Calculated properties

orthorhombic ZnGaTe2I (C222_1, #20) | r²SCAN+rVV10 | mean atomic volume 32 Å³/atom
monoclinic La2Rh3C2 (C2/m, #12) | r2SCAN | mean atomic volume 18 Å³/atom
monoclinic LiBeTiF7 (Cm, #8) | r²SCAN+U | mean atomic volume 13 Å³/atom
SnSiO4 (I41/amd) | r²SCAN+rVV10 | mean atomic volume 11 Å³/atom
monoclinic Ag2RhHfO5 (P2_1, #4) | r2SCAN | mean atomic volume 13 Å³/atom
triclinic LuV2O6 (P-1, #2) | r²SCAN+U | mean atomic volume 12 Å³/atom
monoclinic SrYO2 (P2_1/m, #11) | r2SCAN | mean atomic volume 19 Å³/atom
orthorhombic Ca3RhBi3 (Pnma, #62) | r²SCAN+rVV10 | mean atomic volume 31 Å³/atom